Computed values

At the PBE+D3(BJ) level, NaGaSe<sub>2</sub> (P-6m2, hexagonal) (remark: doubtful) shows a mean atomic volume of 26.8 Å^3/atom.

At the GGA-PBE level, quadruple perovskite CaMn<sub>3</sub>V<sub>4</sub>O<sub>12</sub> shows a mean atomic volume of 10.3 Å^3/atom.

According to PBE+D3(BJ), ordered Ga<sub>0.5</sub>Al<sub>0.5</sub>As (P3m1, trigonal) (at 2 GPa) has a mean atomic volume of 22.4 Å^3/atom.

According to LAK, ordered Ga<sub>0.5</sub>Al<sub>0.5</sub>N (P3m1, trigonal) has a mean atomic volume of 11.1 Å^3/atom.